When a stack of two identically oriented WS2 monolayers gliding from the AbA BcB to the AbA CaC arrangement (P = 4 GPa along the layer normal, ABC notation starting at the bottom, uppercase for anion sites) is calculated with optB86b-vdW (remark: not checked against measurements; this method probably binds layers somewhat too strongly), the potential energy barrier for sliding one layer over the other is 37.15 meV per unit cell and the activation energy per unit area for layer sliding is 4.273 meV/Å^2. When an antiparallel-stacked SnS2 bilayer (interlayer sliding, AbC AcB → AbC BaC) (P = 8 GPa along the layer normal, ABC notation starting at the bottom, uppercase for anion sites) is calculated with rev-vdW-DF2 (remark: not checked against measurements; this method probably binds layers somewhat too strongly), the potential energy barrier for sliding one layer over the other is 92.43 meV per unit cell and the activation energy per unit area for layer sliding is 7.897 meV/Å^2.